Simulation summary

formula & case & theory & remark & isotropic Sn-119 hyperfine coupling of the atom with the most spin (charge state 0) [MHz] \\
\hline
(V_O + H) complex near the interface of an amorphous Al$_2$O$_3$ layer on SnO(001) & at a depth of 2.7 Å in the SnO from interface 1 & HSE06+D3(BJ) & one site in one model; this method missed its lab check & 523.2 \\